formula	symmetry	theory	remark	magnetization M [μB/atom]	observed
Al1 Fe6 Si1	P4/mmm, no. 123	r2SCAN	-	1.80	Fe3Al0.5Si0.5 (alloy): saturation moment per atom = 1.38 μB (10 K, spontaneous magnetisation, vibrating sample magnetometer)
Fe2O3	R-3	r2SCAN+U	-	1.00	Fe2O3 (γ (maghemite)): saturation moment per atom = 0.478 μB (0 K)
MgNiMnO4	C2/c	r2SCAN+U	-	0.00	-
N4 Si2 Ti1	Pnma, no. 62	r2SCAN	-	0.00	-
O1 Se1 V1	P2/m, no. 10	r2SCAN+rVV10	the magnetic order is undecided	0.35	-
Cu20 Fe2 O13	R3̄m, no. 166	r2SCAN+U	-	0.00	-
Fr6Te2S	I4/mmm	r2SCAN+rVV10	-	0.00	-
B1 Os8 Zr1	P3̄1m, no. 162	r2SCAN	-	0.00	-
Cu2Be2O5	P21	r2SCAN	the magnetic order is undecided	0.00	-
AgCuPdO2	I4/mmm	r2SCAN	-	0.00	-
Mn1 Ru1 Sb2	Pnnm, no. 58	r2SCAN+rVV10	-	0.90	-
Bi1 Mo2 O7	P2₁/m, no. 11	r2SCAN+rVV10	-	0.01	-
Ca1 Mo1 O3	Cmcm, no. 63	r2SCAN+U	-	0.00	-
Mn2FeS3	I-4m2	r2SCAN	-	0.00	-
Cs1 Fe3 Mo2 O11	P321, no. 150	r2SCAN+U	-	0.00	-
Cu1 Mn13 Pd7	Imm2, no. 44	r2SCAN	-	0.19	-
Ge1 Sb2 Se5	Pbam, no. 55	r2SCAN+rVV10	-	0.00	-
Al1 B1 O5 V1	Pnnm, no. 58	r2SCAN+U	-	0.00	-
Fe1 Ni7	P6̄m2, no. 187	r2SCAN	-	1.02	-
CO2	I-42d	optB86b-vdW	-	0.00	-
Mn3 Ni1 Y2	R3̄m, no. 166	LDA	-	0.00	-
Au3 F4 Ir1 O1	P1̄, no. 2	r2SCAN	-	0.00	-
Fe2 Mn2 O5	P3m1, no. 156	r2SCAN+U+rVV10	-	0.00	-
Cu1 Pt1 Se2	P3̄m1, no. 164	r2SCAN+rVV10	-	0.00	-